compound  symmetry  method  remark  polycrystalline longitudinal sound velocity [km s⁻¹]  polycrystalline transverse sound velocity [km s⁻¹]  Debye temperature (elastic) [K]
TaRuCoZn  F-43m, No. 216  HISS  -  5.945  3.378  470.9
Ru2AlSn  P4/mmm, No. 123  DFT-r2SCAN  -  6.191  3.476  468.3
Nb3VPt6Zn2  I4mm, No. 107  DFT-PBEsol  -  5.007  2.689  363.2
Rb2Pt  Fm-3m, No. 225  MACE-MPA-0+D3(BJ) (machine-learned potential)  -  1.860  0.974  93.50
ordered La3Zn2Al0.5Ga0.5  I4/mmm, No. 139  DFT-PBEsol  -  3.680  2.015  227.7
MnFeNi  Imm2, No. 44  DFT-PBEsol  doubtful  6.396  3.818  573.3
Ti6AlGaC2  Fm-3m  DFT (LDA)  -  8.084  4.726  651.5
La4SeO3  Pm-3m  DFT (LDA)  -  5.217  2.888  356.4